Calculations on Cu2GaAlSe4 (space group I-42m) with DD-RSH-CAM with spin-orbit coupling yield a calculated band gap of 1.82 eV. In the lab, CuAl0.5Ga0.5Se2 (alloy) shows a band gap of 2.21 eV (single crystal, 10 K, from A exciton series, wavelength-modulated reflectivity). With r2SCAN+U, we obtain for Ac3Co2NbO9 (space group P2_1/c) a calculated band gap of 2.76 eV. With hybrid DFT (HSE06), we obtain for Ag2In2SeS3 (space group C2) a calculated band gap of 1.35 eV. Calculations on NdMoN3 (space group Pna21) with DFT (r2SCAN) (remark: 4f levels left out) yield a calculated band gap of 1.31 eV.